Calculated properties

gas-phase dissociative ionization e⁻ + AlH(OMe)2 → Al(OMe)2 + H⁺ + 2 e⁻ / PBE0-D3(BJ)//ωB97X-D3(BJ) (remark: not checked against measurements) / thermodynamic energy threshold E_thr at 0 K 17.09 eV
a free-standing (110) film of 8 cation layers cut from polar orthorhombic (Pca21) Hf0.5Zr0.5O2, polar axis c, Hf and Zr in alternate planes, with 2 × (O replaced by 2 F) on each face per 37 Å² cell / r2SCAN+rVV10 (remark: not checked against measurements) / mean QTAIM charge of the cations in cation plane 1 from the surface (top and bottom averaged) 2.72 e / mean QTAIM charge of the cations in cation plane 2 from the surface (top and bottom averaged) 2.68 e / mean QTAIM charge of the cations in cation plane 3 from the surface (top and bottom averaged) 2.67 e / mean QTAIM charge of the cations in cation plane 4 from the surface (top and bottom averaged) 2.67 e
O-covered TiN(111) (1 ML O in the sites the next N layer would occupy), 1/3 of the O carrying H, reaction O-H* + MoO2Br2 → O-MoO2Br* + HBr, surface cell area 0.93 nm², p = 10 Pa / transition-state theory on r2SCAN+rVV10 (remark: this method missed its lab check on sticking probabilities; a structure isn't fully relaxed; crowded by its periodic images; the adsorbed molecule is an ion; the path was followed in a higher electronic state) / log10 of the net rate per site in s⁻¹ at 150 °C, ignoring competing reactions 0.7 / log10 of the net rate per site in s⁻¹ at 250 °C, ignoring competing reactions 1.6 / log10 of the net rate per site in s⁻¹ at 350 °C, ignoring competing reactions 1.2 / log10 of the net rate per site in s⁻¹ at 450 °C, ignoring competing reactions 0.9
clean (0001) facet of Ru, reaction Hf(NMe2)4 → C8H23HfN4* + H* (by C-H scission; Hf(NMe2)4 = tetrakis(dimethylamido)hafnium) at a full inhibitor layer of N,N-dimethylaniline (bound by PhNMe2 → C8H10N* + ½ H2; 1.9 per nm²), surface cell area 1.57 nm², p = 10 Pa / transition-state theory on rev-vdW-DF2//r2SCAN+rVV10 (remark: not checked against measurements; the inhibitors move aside, over an unknown barrier; with estimated vibrations) / Arrhenius activation energy Ea with the adsorbed state as initial state, T = 250 °C 1.34 eV / log10(k/s⁻¹) from the adsorbed state at 250 °C -4.3 / log10 of the backward rate constant (s⁻¹) at 250 °C 8.4 / log10 of the reaction probability at 250 °C -17.1
a-Si:H supercell of composition H12Si108 (hydrogen atomic fraction 10%), one NH3 molecule, at one supercell's bottleneck, with a closest H–H contact of 1.70 Å and its centre 1.72 Å from the nearest atom of the empty host / transition-state theory on r2SCAN+rVV10 (remark: not checked against measurements; a learned potential made the glass; for the intact gas, which may also react with the glass; what the saddle joins is unconfirmed; a lower path may be missing; the top is approximate, as no saddle converged; uncertain by an order of magnitude or more; a real film may be far more permeable) / decadic logarithm of the gas permeability coefficient in mol·m⁻¹·s⁻¹·Pa⁻¹ for that cell at infinite dilution and 200 °C -32.8 / decadic logarithm of the gas permeability coefficient in mol·m⁻¹·s⁻¹·Pa⁻¹ for that cell at infinite dilution and 400 °C -27.6
H/Si(001)-(2×1) with rebonded SB-type steps, reaction SiH4(g) + H* → SiH3* + H2(g) (exchange with a surface group; the molecule's Si atom gives one of its own H atoms to the leaving group, and takes the surface's) at a surface Si atom that is rebonded to a step, 4.73 nm² slab cell / r2SCAN+rVV10 (remark: not checked against measurements) / activation barrier relative to the adsorbed state 2.28 eV / transition-state energy relative to the separated reactants 2.08 eV / reverse barrier from the adsorbed products 2.28 eV / effective energy barrier including the desorption step (largest climb from any state to any later state) 2.28 eV
Mo_i in amorphous AlN, EF = (E_VBM + E_CBM)/2 / DD-PBE0 on r2SCAN geometries (remark: not checked against measurements; a learned potential made the glass) / most stable charge state 1 e
Sm:Hf0.5Zr0.5O2 in the antipolar Pbca phase, 6.25 cation% Sm, with compensating V_O on 1.56% of O sites, relaxed lattice parameters and positions (zero stress), one Hf15Zr15Sm2O63 SQS, no configurational averaging / HSE06 on r2SCAN+rVV10 geometries (remark: not checked against measurements; 4f levels left out) / theoretical energy band gap (counting any defect levels) 5.02 eV
the gas-phase dissociative electron attachment e⁻ + nBuNH2 → nBu⁻ + NH2, parent molecule: butylamine / B2GP-PLYP-D3(BJ)//ωB97X-D3(BJ) (remark: not checked against measurements) / thermodynamic energy threshold E_thr at 0 K 3.62 eV
reaction cod* → cyclo[CH2CH2CHCHCH2CHCHCH]* + H* on Al/Ir-terminated IrAl(110), cod: 1,5-cyclooctadiene / optB88-vdW//rev-vdW-DF2 (remark: not checked against measurements) / reaction energy relative to isolated adsorbed species, without coadsorbate interactions 0.05 eV
monoclinic zirconia, pair made of fluorine in an interstitial position and a germanium dopant on a zirconium site (F_i–Ge_Zr), q = -3 / DFT-r2SCAN (remark: such values missed their lab check) / initial-state O 1s core-level shift (CLS, binding-energy scale) from pristine bulk for one atom in the shell 3.2 Å from the defect center, higher in value of the shell's 2 site classes -0.46 eV / O 1s binding energy shift from the defect-free crystal in the initial-state approximation, for one atom 3.6 Å from the defect centre (lower value of 2 site types at this distance) -0.95 eV / initial-state O 1s core-level shift (CLS, binding-energy scale) from pristine bulk for one atom in the shell 3.6 Å from the defect center, higher in value of the shell's 2 site classes -0.70 eV / O 1s binding energy shift from the defect-free crystal in the initial-state approximation, for one atom 3.8 Å from the defect centre (lower value of 2 site types at this distance) -0.93 eV / initial-state O 1s core-level shift (CLS, binding-energy scale) from pristine bulk for one atom in the shell 3.8 Å from the defect center, higher in value of the shell's 2 site classes -0.60 eV / initial-state O 1s core-level binding energy shift relative to the pristine crystal for an atom 4.1 Å from the defect center -0.65 eV
adsorbed cyclo[CH(CH2CH3)CH2CH2CH2CH2] on the Si-terminated CoSi2(111) surface / rev-vdW-DF2 / change in zero-point energy upon adsorption 0 eV / Bader charge on the adsorbate (net) -0.06 e / ΔWF on adsorption, 1.12 nm² per adsorbate -0.14 eV / largest harmonic frequency of the adsorbed species 3003 1/cm